First-principles data

1. HfZrO4 (P21), Pd on Zr's site, an ordered alloy, with the pure elements as reservoirs: hybrid DFT (HSE06) (remark: a hybrid suits this metal reservoir poorly; not checked against measurements) formation energy with Fermi level in mid gap 10.10 eV, most stable charge with Fermi level in mid gap -2 e, formation energy with Fermi level at valence band top (charge +2) 9.10 eV, formation energy with Fermi level at valence band top (charge 0) 11.13 eV, formation energy with Fermi level at valence band top (charge -1) 13.10 eV, formation energy with Fermi level at valence band top (charge -2) 15.84 eV